Computed values

Y4Cu2ZnGa in R-3m / PET-OMat-S (machine-learned potential) / ΔEf: -0.37 eV/atom
YPdGeSi in Cmcm, +1.5% (010) biaxial strain / MS0 / near-Fermi-level density of states (DOS, window half-width ≈ 0.2 eV): 0.294 states/eV per atom
Ag₅Al₄ in Immm, -1.2% (010) biaxial strain / PET-OMAD-S (machine-learned potential) / volume per atom: 16.0 Å³/atom
Na₂LiMnH₆ in P3̄m1 / MS-B86bl / highest spin moment of any atom: 1.975 Bohr magnetons